AlP (F-43m), cleavage on the (110) plane, cut between atomic planes 1.94 Å apart, with Al and P outermost on both sides
functional: r²SCAN+rVV10 on r²SCAN geometries
remark: not checked against measurements
work of cleavage into two relaxed (1×1) surfaces: 2.35 J/m²
unrelaxed cleavage energy (total for both faces): 3.42 J/m²
rigid-block cohesive strength estimated at the separation of maximum traction in r2SCAN: 20.9 GPa

nickel disilicide (Fm-3m, no. 225), mode I cleavage on (100), CaF2-type, cut across a 1.35 Å interplanar gap to give one Si- and one Ni-terminated surface
functional: r²SCAN
remark: not checked against measurements
work of cleavage into two relaxed (1×1) surfaces: 3.50 J/m²
unrelaxed cleavage energy (total for both faces): 3.94 J/m²
maximum traction under rigid separation: 26.6 GPa
separation δ at maximum traction: 0.53 Å
rigid separation energy per cut bond: 0.59 eV